Q: What does DD-RSH-CAM give for As replacing O (As$_\text{O}$) in sapphire (Al$_2$O$_3$)?
A: The closest arsenic–oxygen distance, charge state +6 is 1.79 Å, the As displacement from the ideal lattice site, charge state +6 is 1.94 Å, the closest arsenic–oxygen distance, charge state +4 is 1.73 Å and the As displacement from the ideal lattice site, charge state +4 is 1.20 Å.

Q: What does DFT-HSE06 give for As replacing O (As$_\text{O}$) in B-Nb$_2$O$_5$ [C2/c] (Wyckoff position 8f, coordinated by 2 Nb at 1.94 Å on average) (remark: this charge state isn't settled)?
A: The closest arsenic–oxygen distance, charge state +7 is 1.79 Å and the As displacement from the ideal lattice site, charge state +7 is 2.12 Å.

Task: estimate the DFT-r2SCAN result for As replacing O (As$_\text{O}$) in rhombohedral BaTiO$_3$ [R3m].
Answer: closest arsenic–oxygen distance, charge state +7 1.71 Å and As displacement from the ideal lattice site, charge state +7 1.17 Å